Simulation summary

rock-salt CsF [Fm-3m] by GGA-PBEsol -> aggregate compressional wave velocity V$_P$ 2.916 km s⁻¹, v$_t$ (polycrystal) 1.515 km s⁻¹, Debye temperature from elastic constants 169.5 K; vs experiment: Debye temperature = 245 K
La$_2$Br$_4$ICl [Amm2] by HSE (remark: doubtful: it relaxed to a cell whose proportions differ from the given one's by over 8%) -> aggregate compressional wave velocity V$_P$ 1.952 km s⁻¹, v$_t$ (polycrystal) 1.114 km s⁻¹, Debye temperature from elastic constants 110.8 K
HfWCu$_4$ [F-43m] by PET-OMat-S (machine-learned potential) -> aggregate compressional wave velocity V$_P$ 4.493 km s⁻¹, v$_t$ (polycrystal) 2.315 km s⁻¹, Debye temperature from elastic constants 321.4 K
BeZnTe$_2$ [Pmc2$_1$] by GGA-PBEsol -> aggregate compressional wave velocity V$_P$ 4.175 km s⁻¹, v$_t$ (polycrystal) 2.359 km s⁻¹, Debye temperature from elastic constants 267.5 K
Mg$_3$Hf$_3$Cu$_3$ZnIn$_2$ [Imm2] by GGA-PBEsol -> aggregate compressional wave velocity V$_P$ 4.213 km s⁻¹, v$_t$ (polycrystal) 2.213 km s⁻¹, Debye temperature from elastic constants 283.6 K
Zn$_2$Cd$_2$STe$_3$ [C2] by GGA-PBEsol -> aggregate compressional wave velocity V$_P$ 3.682 km s⁻¹, v$_t$ (polycrystal) 1.865 km s⁻¹, Debye temperature from elastic constants 204.2 K
Sc$_6$Cr$_2$InS$_3$ [C2/m] by GGA-PBEsol (remark: not the ground state) -> aggregate compressional wave velocity V$_P$ 5.464 km s⁻¹, v$_t$ (polycrystal) 3.097 km s⁻¹, Debye temperature from elastic constants 382.3 K
Ba$_5$Ca$_3$Cd$_2$ [P1] by HSE -> aggregate compressional wave velocity V$_P$ 2.437 km s⁻¹, v$_t$ (polycrystal) 1.380 km s⁻¹, Debye temperature from elastic constants 125.4 K
Ca5As5P3 [Cm] by GGA-PBEsol -> aggregate compressional wave velocity V$_P$ 5.159 km s⁻¹, v$_t$ (polycrystal) 3.089 km s⁻¹, Debye temperature from elastic constants 355.5 K
InGa2Al2P5 [Cm] by GGA-PBEsol -> aggregate compressional wave velocity V$_P$ 6.245 km s⁻¹, v$_t$ (polycrystal) 3.519 km s⁻¹, Debye temperature from elastic constants 421.1 K
HfRu2Cd [P4/mmm] by GGA-PBEsol -> aggregate compressional wave velocity V$_P$ 4.869 km s⁻¹, v$_t$ (polycrystal) 2.496 km s⁻¹, Debye temperature from elastic constants 329.9 K
SnSi$_3$Ge$_3$C [Cm] by PET-OMAD-S (machine-learned potential) -> aggregate compressional wave velocity V$_P$ 5.609 km s⁻¹, v$_t$ (polycrystal) 3.113 km s⁻¹, Debye temperature from elastic constants 384.6 K
AuCu7 [Fm-3m] by EAM (force field) -> aggregate compressional wave velocity V$_P$ 3.695 km s⁻¹, v$_t$ (polycrystal) 1.582 km s⁻¹, Debye temperature from elastic constants 229.3 K
Hf$_2$Zr$_4$BC$_3$ [C2] by GGA-PBEsol (remark: doubtful: it relaxed to a cell whose proportions differ from the given one's by over 8%) -> aggregate compressional wave velocity V$_P$ 6.109 km s⁻¹, v$_t$ (polycrystal) 3.614 km s⁻¹, Debye temperature from elastic constants 479.4 K
Ni$_5$Si [Cmmm] by GGA-PBEsol -> aggregate compressional wave velocity V$_P$ 6.470 km s⁻¹, v$_t$ (polycrystal) 3.279 km s⁻¹, Debye temperature from elastic constants 502.1 K
BeZnCdTe$_3$ [Cc] by r²SCAN -> aggregate compressional wave velocity V$_P$ 3.827 km s⁻¹, v$_t$ (polycrystal) 2.100 km s⁻¹, Debye temperature from elastic constants 228.6 K
MgLaScCd [F-43m] by SevenNet-0 (machine-learned potential) -> aggregate compressional wave velocity V$_P$ 3.631 km s⁻¹, v$_t$ (polycrystal) 1.591 km s⁻¹, Debye temperature from elastic constants 179.2 K
PdNi$_2$Al [P4/mmm] by GGA-PBEsol -> aggregate compressional wave velocity V$_P$ 6.003 km s⁻¹, v$_t$ (polycrystal) 3.143 km s⁻¹, Debye temperature from elastic constants 456.2 K
KRb3Ag4Se4 [I4mm] by GGA-PBEsol -> aggregate compressional wave velocity V$_P$ 2.843 km s⁻¹, v$_t$ (polycrystal) 1.536 km s⁻¹, Debye temperature from elastic constants 170.9 K
InGa$_3$S$_2$Te$_4$ [P1] by GGA-PBEsol -> aggregate compressional wave velocity V$_P$ 3.022 km s⁻¹, v$_t$ (polycrystal) 1.778 km s⁻¹, Debye temperature from elastic constants 190.5 K
Hf3GeO8 [P-43m] by PET-OMAD-S (machine-learned potential) -> aggregate compressional wave velocity V$_P$ 6.142 km s⁻¹, v$_t$ (polycrystal) 3.122 km s⁻¹, Debye temperature from elastic constants 475.8 K
HfTiTa$_8$Mo$_2$ [P-1] by GGA-PBEsol -> aggregate compressional wave velocity V$_P$ 4.287 km s⁻¹, v$_t$ (polycrystal) 1.998 km s⁻¹, Debye temperature from elastic constants 258.6 K
B1 lead(II) selenide by LDA -> aggregate compressional wave velocity V$_P$ 3.437 km s⁻¹, v$_t$ (polycrystal) 1.935 km s⁻¹, Debye temperature from elastic constants 212.4 K; vs experiment: longitudinal speed of sound = 3200 m/s (300 K, ultrasonic pulse-echo), transverse speed of sound = 1760 m/s (NaCl type), Debye temperature = 138 K (200 K, calorimetric)
ScTaAl$_4$ [F-43m] by PET-OMat-S (machine-learned potential) -> aggregate compressional wave velocity V$_P$ 6.494 km s⁻¹, v$_t$ (polycrystal) 3.984 km s⁻¹, Debye temperature from elastic constants 511.2 K